Computed values

When K4ZnAsP (R3m, no. 160) (under uniaxial strain of +3% in the [11-20] direction) is calculated with r2SCAN, the mean lateral strain ε_lat is -0.581 %.

When TiZn2 (P63/mmc) (-0.5% uniaxial strain along [11-20]) is calculated with PBE, the mean lateral strain ε_lat is 0.119 %.

We ran PBE+D3(BJ) on ordered In0.5Ga0.5S (P-6m2, no. 187) (under uniaxial strain of -2.25% in the [1-100] direction) and found that its mean lateral strain ε_lat is 0.560 %.

We ran PBEsol on PdPtTe2 (P-3m1, no. 164) (under uniaxial strain of +2.4% in the [1-100] direction) and found that its mean lateral strain ε_lat is -0.971 %.

We ran PBEsol on MgZnO2 (P4/mmm) (+3% uniaxial strain along [110]) and found that its mean lateral strain ε_lat is -0.847 %.

When wurtzite cadmium sulfide (P63mc, no. 186) (under uniaxial strain of -1% in the [11-20] direction) is calculated with PBEsol, the mean lateral strain ε_lat is 0.361 %.

We ran PBE on TiVZn6 (P4/mmm, no. 123) (under uniaxial strain of +1% in the [110] direction) and found that its mean lateral strain ε_lat is -0.286 %.

When KLi6BiO6 (R-3m, no. 166) (under uniaxial strain of +1% in the [1-100] direction) is calculated with PBE, the mean lateral strain ε_lat is -0.282 %.

We ran r2SCAN+D3(BJ) on ordered InTe0.125S0.375Se0.5 (P3m1, no. 156) (under uniaxial strain of -2% in the [1-100] direction) and found that its mean lateral strain ε_lat is 0.543 %.

We ran PBE on Hf2NbTiO8 (P-42m) (-1.6% uniaxial strain along [001]) and found that its mean lateral strain ε_lat is 0.432 %.

We ran PBE on Re2MoO9 (P4/mmm, no. 123) (under uniaxial strain of -1% in the [110] direction) and found that its mean lateral strain ε_lat is 0.343 %.

We ran PBE+D3(BJ) on zirconium trichloride (P63/mcm, no. 193) (under uniaxial strain of -0.75% in the [1-100] direction) and found that its mean lateral strain ε_lat is 0.110 %.

When Ti5Al2C3 MAX phase (under uniaxial strain of +1% in the [1-100] direction) is calculated with PBEsol, the mean lateral strain ε_lat is -0.180 %.

We ran PBEsol on LiAgCl2 (R-3m) (-1.6% uniaxial strain along [1-100]) and found that its mean lateral strain ε_lat is 0.569 %.

We ran PBEsol on ordered Si0.5Ge0.25Sn0.25 (P3m1, no. 156) (under uniaxial strain of -1.6% in the [11-20] direction) and found that its mean lateral strain ε_lat is 0.351 %.

We ran PBE on ordered HgS0.5Se0.5 (P3m1, no. 156) (under uniaxial strain of +1.5% in the [0001] direction) and found that its mean lateral strain ε_lat is -0.441 %.